Calculated properties

monoclinic Hf0.5Zr0.5O2 (P21/c) alloyed with Si and Ce at 6.25% and 6.25% of the metal sites, respectively, zero stress, one Hf14Zr14Si2Ce2O64 special quasirandom structure (SQS)
functional: r2SCAN+rVV10
remark: not checked against measurements; the monoclinic phase is strongly distorted
relative energy with respect to the ferroelectric Pca2_1 phase: -30.2 meV per formula unit

splitting of surface-bound HCOOH into surface-bound HCOO and one hydrogen adatom on iridium (111) precovered with methylcyclopentadienyl at an areal density of 1.9 nm⁻², supercell area of 1.61 nm²
functional: harmonic transition-state theory on rev-vdW-DF2
remark: this method missed its lab check on clean surfaces' barriers; any barrier to entering the layer is left out
log10 γ (reaction probability per gas-phase collision with the surface, no blocking by the layer, 300 °C): 0.0